Calculated properties

Compound & Space group & Case & Functional & Upper cut-off frequency enclosing 50% of the integrated spectral thermal conductivity κ(ω) for 100 nm grains [1/cm] & Upper cut-off frequency enclosing 90% of the integrated spectral thermal conductivity κ(ω) for 100 nm grains [1/cm] \\
\hline
Ga₂Sr₂SiO₇ & P2₁ & at 300 K & r2SCAN meta-GGA & 57 & 197 \\
CePdBi & F-43m & at 600 K & r2SCAN+rVV10 & 55 & 93 \\
perovskite sodium antimonate & Pnma & at 600 K & r2SCAN meta-GGA & 100 & 362 \\
Sn₅Se₄ & P2₁/c & at 300 K & r2SCAN+rVV10 & 25 & 76 \\
BiYTe₃ & R3m & at 300 K & r2SCAN+rVV10 & 38 & 77 \\
Co₂FeB & Pnma & at 600 K & r2SCAN meta-GGA & 110 & 217 \\
γ-triphosphorus pentanitride & - & at 600 K & r2SCAN meta-GGA & 257 & 542 \\
Mo₃Ca₂O₈ & P-1 & at 600 K & r2SCAN+U & 83 & 241 \\
GdOCl & P4/nmm & at 600 K & r2SCAN meta-GGA & 102 & 425 \\
ErTlP₂Se₆ & P2₁ & at 300 K & r2SCAN+rVV10 & 24 & 63 \\
Sr₆YGaB₆O₁₈ & R-3 & at 300 K & r2SCAN meta-GGA & 58 & 159 \\
Sc₇BCl₁₂ & R3 & at 600 K & r2SCAN meta-GGA & 48 & 115 \\
ZnLi₂GeS₄ & Pc & at 600 K & r2SCAN meta-GGA & 53 & 107 \\
CuGd₂KSe₄ & Cmcm & at 300 K & r2SCAN+rVV10 & 46 & 108 \\
NiCaGe₂O₆ & C2/c & at 300 K & r2SCAN+U & 88 & 231 \\
SrCa2CuF8 & P-1 & at 300 K & r2SCAN meta-GGA & 68 & 263 \\
CdCaSrP₂ & Cmc2₁ & at 300 K & r2SCAN+rVV10 & 52 & 168 \\
Mn₄La₂Ba₂O₁₁ & Cmmm & at 600 K & r2SCAN+U & 66 & 361 \\
Ba₂S₃ & I4₁md & at 300 K & r2SCAN+rVV10 & 50 & 140 \\
VYSe₄ & P-1 & at 600 K & r2SCAN+rVV10 & 27 & 87 \\
YCa₂SbO₆ & Pc & at 300 K & r2SCAN meta-GGA & 88 & 393 \\
CoPt3O8 & R-3m & at 300 K & r2SCAN+rVV10 & 116 & 229 \\
ytterbium disilicate & C2/m & at 600 K & r2SCAN meta-GGA & 71 & 404 \\
defect chalcopyrite mercury gallium selenide & - & at 300 K & r2SCAN+rVV10 & 34 & 87 \\